[DFT-r2SCAN] Mo3Hg [#223]: net magnetic moment μ = 0.0 μB per atom
[DFT-r2SCAN] RbNa(N3)2 [#15]: net magnetic moment μ = 0.0 μB per atom
[r2SCAN+U] Al2CrBO6 [#1]: net magnetic moment μ = 0.0 μB per atom
[r2SCAN+rVV10] CaHg2Cl6 [#58]: net magnetic moment μ = 0.0 μB per atom